Simulation summary

| compound | space group | system | method | result |
|---|---|---|---|---|
| Mg₅Rh₂Pt | Pbam, no. 55 | - | r²SCAN | quadrupole asymmetry parameter for rhodium 0.02; electric field gradient (EFG) Vzz at platinum nuclei 17.2 ×10²¹ V/m²; quadrupole asymmetry parameter for platinum 0.38 |
| FrLaHgTe₃ | Cmcm, no. 63 | - | r2SCAN+rVV10 | quadrupole asymmetry parameter for lanthanum 0.17 |
| La₆AgAu | I4/mmm, no. 139 | - | r²SCAN | quadrupole asymmetry parameter for silver 0.00 |
| CrPd₂Pt | P4/mmm, no. 123 | - | r²SCAN | quadrupole asymmetry parameter for platinum 0.00 |
| Ru3Rh3Pt | P63/m | - | r²SCAN | quadrupole asymmetry parameter for ruthenium 0.66 |
| CrNi₆Au | P4/mmm, no. 123 | 197Au Mössbauer spectroscopy | r²SCAN | quadrupole asymmetry parameter for gold 0.00 |
| CoNiPt | Imm2 | - | r²SCAN | quadrupole asymmetry parameter for nickel 0.29 |
| La2ZrTiIr2 | Ibam | - | r²SCAN | quadrupole asymmetry parameter for lanthanum 0.08 |
| AgHgGe2O6 | C2/c | - | r²SCAN | quadrupole asymmetry parameter for silver 0.08; electric field gradient (EFG) Vzz at mercury nuclei -50.5 ×10²¹ V/m²; quadrupole asymmetry parameter for mercury 0.05; magnitude of CQ(Hg) 472 MHz; highest ν_NQR(Hg) 236 MHz |
| La₂Ir₄ZnGa₃ | P4̄m2, no. 115 | - | r²SCAN | quadrupole asymmetry parameter for lanthanum 0.91 |
| C₁₂H₁₁Cl₂HgNO₃ | P1̄, no. 2 | - | r2SCAN+rVV10 | quadrupole asymmetry parameter for nitrogen 0.11; electric field gradient (EFG) Vzz at mercury nuclei -38.9 ×10²¹ V/m²; quadrupole asymmetry parameter for mercury 0.73 |
| NiIr₂Pt | Pmm2, no. 25 | - | r²SCAN | quadrupole asymmetry parameter for nickel 0.11; electric field gradient (EFG) Vzz at platinum nuclei 2.83 ×10²¹ V/m²; quadrupole asymmetry parameter for platinum 0.89 |
| BiRhIrO₆ | P4₂nm, no. 102 | - | r²SCAN | quadrupole asymmetry parameter for bismuth 0.47; quadrupole asymmetry parameter for rhodium 0.24 |
| Cr₂NiIr | P4/mmm, no. 123 | - | r²SCAN | quadrupole asymmetry parameter for chromium 0.11 |
| YPtCuSi2 | I-4m2 | - | r²SCAN | quadrupole asymmetry parameter for silicon 0.94 |
| Ni₃Pd₃Pt | R3̄, no. 148 | - | r²SCAN | quadrupole asymmetry parameter for nickel 0.58; quadrupole asymmetry parameter for palladium 0.42 |
| Ba2CuIrO6 | I4/mmm | - | r2SCAN+U | quadrupole asymmetry parameter for barium 0.03 |
| Sc₂CoAu | P4/mmm, no. 123 | - | r²SCAN | quadrupole asymmetry parameter for scandium 0.44 |
| Sn₅GeSe₆ | C2/m, no. 12 | - | r2SCAN+rVV10 | quadrupole asymmetry parameter for germanium 0.18 |
| HfPd₂Au₆ | C2/m, no. 12 | - | r²SCAN | quadrupole asymmetry parameter for hafnium 0.66 |
| TaNbRhPt | Pmmm, no. 47 | - | r²SCAN | quadrupole asymmetry parameter for rhodium 0.14; electric field gradient (EFG) Vzz at platinum nuclei -6.23 ×10²¹ V/m²; quadrupole asymmetry parameter for platinum 0.08 |
| La₄AgAu | P4/mcc, no. 124 | 197Au Mössbauer spectroscopy | r²SCAN | quadrupole asymmetry parameter for gold 0.00 |
| YHfIr | Pnma, no. 62 | - | r²SCAN | quadrupole asymmetry parameter for hafnium 0.01 |
| Zr2TaIr3 | Immm | - | r²SCAN | quadrupole asymmetry parameter for tantalum 0.23 |